First-principles data

Zn2C3 in C2/m by r2SCAN → average bond length from Zn to its 6 closest atoms 2.300 Å